Simulation summary

According to r2SCAN meta-GGA, hcp Ru (10-12)[1-210] symmetric tilt grain boundary containing Y (solute on the Ru site 2.9 Å away from the interface plane, boundary area of 0.69 nm² per solute atom) (remark: this method missed its lab check) has a segregation energy from a substitutional site in bulk Ru (negative if bound) of -0.27 eV.
According to r2SCAN meta-GGA, F at the coincidence interface of Ru(0001) with Si-terminated 3C-SiC(111) (substituting on the most compressed Ru site, one solute atom per 0.76 nm², matched at 4:3 surface cells, rotated by 30°, SiC strained by 1.4% and 1.4%) (remark: not checked against measurements; an idealized interface, with no sites tried inside the SiC) has a segregation energy from a substitutional site in bulk Ru (negative if bound) of -0.48 eV.
At the r2SCAN meta-GGA level, interfacial Nb at coincident Ru(0001)/TaN(0001) (WC type, Ta-terminated) (solute occupying the most open Ru site, one per 1.01 nm², surface cells matched 16:13, rotated by 13.9°, TaN strained 2.2% and 2.2%) (remark: not checked against measurements; an idealized interface, with no sites tried inside the TaN) shows a segregation energy from a substitutional site in bulk Ru (negative if bound) of 0.15 eV.